DFT results

Calculations on the open step along [112̄] on the Ti-terminated (111) surface of cubic TiN (Fm3̄m, cubic) (unreconstructed, step height one layer, (375) vicinal with 7.4 Å terraces, most stable edge termination (PBEsol, chemical potentials midway between pure-element limits), minimum-coordination atom Ti with 3 neighbours, 1 extra N atom per period beyond the crystal and its terraces) with RPBE on rescaled PBEsol geometries (remark: such dipoles came out smaller than the few measured ones) yield an electric dipole moment of one repeat length of step (positive for work function change ΔΦ < 0) of 0.879 D.